formula  space group  functional  remark  result
Ni2CoRu  R-3m, rhombohedral  PET-OMat-S (machine-learned potential)  -  shear modulus (Hill average) 103.7 GPa; Young's modulus (Hill average) 268.0 GPa; elastic constant C11 387.8 GPa; elastic constant C12 159.0 GPa; elastic constant C13 116.0 GPa; elastic constant C33 382.4 GPa
Nb2TaSe6H3  Cm, monoclinic  PET-MAD-S 1.6+D3(BJ) (machine-learned potential)  -  shear modulus (Hill average) 29.92 GPa; Young's modulus (Hill average) 74.71 GPa; highest zone-centre vibration of the computed cell 1376 cm⁻¹; energy of mixing from TaSe2H and NbSe2H in the R3m structure 0.822 meV/atom; Poisson's ratio (Hill average) 0.249
GaAl3Cu4Y2  Amm2, orthorhombic  PET-OMAD-S (machine-learned potential)  -  shear modulus (Hill average) 19.41 GPa; Young's modulus (Hill average) 54.19 GPa; highest zone-centre vibration of the computed cell 356.8 cm⁻¹; Poisson's ratio (Hill average) 0.396; longitudinal speed of sound in a polycrystal 4.438 km/s; transverse speed of sound in a polycrystal 1.841 km/s
Bi2LuYO8  C2, monoclinic  HSE06 hybrid DFT  -  shear modulus (Hill average) 48.80 GPa; Young's modulus (Hill average) 131.4 GPa; Poisson's ratio (Hill average) 0.347; longitudinal speed of sound in a polycrystal 4.889 km/s; transverse speed of sound in a polycrystal 2.369 km/s; elastic Debye temperature 338.1 K
Cu5NiPt2  R3m, rhombohedral  PET-OMat-S (machine-learned potential)  -  shear modulus (Hill average) 68.57 GPa; Young's modulus (Hill average) 181.5 GPa; elastic constant C11 297.0 GPa; elastic constant C12 122.6 GPa; elastic constant C13 108.6 GPa; elastic constant C33 272.2 GPa
SnSi2Ge3  Pm  GFN1-xTB (tight binding)  -  shear modulus (Hill average) 32.83 GPa; Young's modulus (Hill average) 85.51 GPa; Poisson's ratio (Hill average) 0.302; Vickers hardness (empirical estimate) 4.958 GPa
Zn6Au8FeMn  I4/mmm, tetragonal  MACE-MPA-0 (machine-learned potential)  -  shear modulus (Hill average) 17.38 GPa; Young's modulus (Hill average) 49.64 GPa; highest zone-centre vibration of the computed cell 181.0 cm⁻¹; energy of mixing from MnAu4Zn3 and FeAu4Zn3 in the P4/mmm structure 4.451 meV/atom; Poisson's ratio (Hill average) 0.428; longitudinal speed of sound in a polycrystal 3.223 km/s
CsCrVCl6  P312  GGA-PBEsol  -  shear modulus (Hill average) 9.34 GPa; Young's modulus (Hill average) 24.49 GPa; elastic constant C11 44.39 GPa; elastic constant C12 18.34 GPa; elastic constant C13 12.09 GPa; elastic constant C33 27.85 GPa
TiWCo5RuAl4  Pmmm  PET-OMat-S (machine-learned potential)  -  shear modulus (Hill average) 75.05 GPa; Young's modulus (Hill average) 197.5 GPa; highest zone-centre vibration of the computed cell 350.2 cm⁻¹; energy of mixing from TiWRu6Al4 and TiWCo6Al4 in the Pmmm structure 25.41 meV/atom; Poisson's ratio (Hill average) 0.316; longitudinal speed of sound in a polycrystal 5.898 km/s
Ca6Ba  R-3, rhombohedral  PET-MAD-S 1.6 (machine-learned potential)  -  shear modulus (Hill average) 6.76 GPa; Young's modulus (Hill average) 17.90 GPa; elastic constant C11 34.91 GPa; elastic constant C12 11.72 GPa; elastic constant C13 5.43 GPa; elastic constant C33 36.90 GPa
HgZn5Se6  P1, triclinic  PET-OMat-S+D3(BJ) (machine-learned potential)  -  shear modulus (Hill average) 28.11 GPa; Young's modulus (Hill average) 73.66 GPa; highest zone-centre vibration of the computed cell 238.4 cm⁻¹; Poisson's ratio (Hill average) 0.310; longitudinal speed of sound in a polycrystal 3.959 km/s; transverse speed of sound in a polycrystal 2.076 km/s
Mg2Y3Au3Zn  Amm2  PET-OMat-S (machine-learned potential)  -  shear modulus (Hill average) 22.69 GPa; Young's modulus (Hill average) 61.44 GPa; Poisson's ratio (Hill average) 0.354; longitudinal speed of sound in a polycrystal 3.534 km/s; transverse speed of sound in a polycrystal 1.681 km/s; elastic Debye temperature 199.9 K
Al2GaInB2As6  Pm, monoclinic  PET-OMat-S (machine-learned potential)  -  shear modulus (Hill average) 44.28 GPa; Young's modulus (Hill average) 110.2 GPa; highest zone-centre vibration of the computed cell 578.5 cm⁻¹; energy of mixing from InAlBAs3 and GaAlBAs3 in the Pm structure 3.496 meV/atom; Poisson's ratio (Hill average) 0.244; Vickers hardness (empirical estimate) 6.687 GPa
Zn2SnGeP4  I-4  PET-OMAD-S (machine-learned potential)  -  shear modulus (Hill average) 40.90 GPa; Young's modulus (Hill average) 103.8 GPa; elastic constant C11 110.6 GPa; elastic constant C12 57.26 GPa; elastic constant C13 56.93 GPa; elastic constant C33 112.5 GPa
Ga4Pt6CaSr  P6/mmm, hexagonal  SevenNet-0 (machine-learned potential)  -  shear modulus (Hill average) 33.54 GPa; Young's modulus (Hill average) 93.11 GPa; elastic constant C11 169.8 GPa; elastic constant C12 109.3 GPa; elastic constant C13 121.4 GPa; elastic constant C33 222.1 GPa
CuLiY2Ba2Se6  Pm, monoclinic  PET-OMAD-S (machine-learned potential)  -  shear modulus (Hill average) 25.77 GPa; Young's modulus (Hill average) 64.69 GPa; highest zone-centre vibration of the computed cell 383.6 cm⁻¹; energy of mixing from BaYCuSe3 and BaYLiSe3 in the P21/m structure -3.641 meV/atom; Poisson's ratio (Hill average) 0.255; longitudinal speed of sound in a polycrystal 3.878 km/s
W2IrRh  I4/mmm  PET-OMat-S (machine-learned potential)  -  shear modulus (Hill average) 162.0 GPa; Young's modulus (Hill average) 413.7 GPa; elastic constant C11 430.4 GPa; elastic constant C12 276.5 GPa; elastic constant C13 214.8 GPa; elastic constant C33 508.4 GPa
Nb2Rh9Zn  P4/mmm  PET-OMat-S (machine-learned potential)  -  shear modulus (Hill average) 109.4 GPa; Young's modulus (Hill average) 281.7 GPa; elastic constant C11 319.8 GPa; elastic constant C12 172.9 GPa; elastic constant C13 173.7 GPa; elastic constant C33 307.0 GPa
Ti5Cu3  Im-3m  EAM (force field)  -  shear modulus (Hill average) 28.72 GPa; Young's modulus (Hill average) 79.05 GPa; elastic constant C11 111.7 GPa; elastic constant C12 103.9 GPa; elastic constant C44 78.02 GPa; highest zone-centre vibration of the computed cell 341.1 cm⁻¹
VHf2N3  P-3m1, trigonal  SevenNet-l3i5 (machine-learned potential)  -  shear modulus (Hill average) 80.87 GPa; Young's modulus (Hill average) 217.3 GPa; elastic constant C11 346.3 GPa; elastic constant C12 189.9 GPa; elastic constant C13 176.2 GPa; elastic constant C33 307.2 GPa
MnK2F5  P4/mmm, tetragonal  HSE06 hybrid DFT  not the ground state  shear modulus (Hill average) 8.66 GPa; Young's modulus (Hill average) 23.13 GPa; elastic constant C11 40.57 GPa; elastic constant C12 4.96 GPa; elastic constant C13 10.85 GPa; elastic constant C44 3.04 GPa
Mn2SrSiGe  Cmcm, orthorhombic  SevenNet-l3i5 (machine-learned potential)  doubtful: it relaxed to a cell whose proportions differ from the given one's by over 8%  shear modulus (Hill average) 39.65 GPa; Young's modulus (Hill average) 97.44 GPa; highest zone-centre vibration of the computed cell 329.1 cm⁻¹; energy of mixing from SrMn2Ge2 and SrMn2Si2 in the I4/mmm structure -6.383 meV/atom; Poisson's ratio (Hill average) 0.229; longitudinal speed of sound in a polycrystal 4.598 km/s
CdLiKO2  C2/m, monoclinic  HSE06 hybrid DFT  -  shear modulus (Hill average) 21.90 GPa; Young's modulus (Hill average) 57.90 GPa; Poisson's ratio (Hill average) 0.322; longitudinal speed of sound in a polycrystal 4.502 km/s; transverse speed of sound in a polycrystal 2.307 km/s; elastic Debye temperature 309.4 K
Zn3SiGe2P6  C2, monoclinic  MACE-MPA-0 (machine-learned potential)  -  shear modulus (Hill average) 35.30 GPa; Young's modulus (Hill average) 91.71 GPa; highest zone-centre vibration of the computed cell 401.5 cm⁻¹; energy of mixing from ZnGeP2 and ZnSiP2 in the P-4m2 structure -3.130 meV/atom; Poisson's ratio (Hill average) 0.299; longitudinal speed of sound in a polycrystal 5.701 km/s